{"compound": "Ga on Si's site near the interface of Si3N4 on the polar faces of Al0.25Ga0.75N", "system": "5.6 Å into the amorphous Si3N4 from interface 1, the metal face, (0001), of Al0.25Ga0.75N against Si3N4, at a site bonded to 4 N", "method": "HISS", "remark": "one site in one model; the same calculation in HSE06 missed its lab check", "Fermi level position above the Al0.25Ga0.75N VBM where the stable charge state changes between 0 and -1 [eV]": 2.14}
{"compound": "Al_Si near the SiO2/Al0.25Ga0.75N heterointerface on the polar faces", "system": "1.9 Å from the N-face Al0.25Ga0.75N (000-1) interface (interface 2) into the amorphous SiO2, bonded to 1 N + 3 O", "method": "HISS", "remark": "one site in one model; the same calculation in HSE06 missed its lab check", "Fermi level position above the Al0.25Ga0.75N VBM where the stable charge state changes between 0 and -1 [eV]": 1.81}
{"compound": "(V_O + N) near the interface of Al0.25Ga0.75N(0001) with overlying Al2O3", "system": "Al2O3/Al0.25Ga0.75N interface #1 (Ga-polar, (0001)), 0.8 Å on the amorphous Al2O3 side", "method": "TASK", "remark": "one site in one model; the same calculation in HSE06 missed its lab check", "Fermi level position above the Al0.25Ga0.75N VBM where the stable charge state changes between 0 and -1 [eV]": 1.87}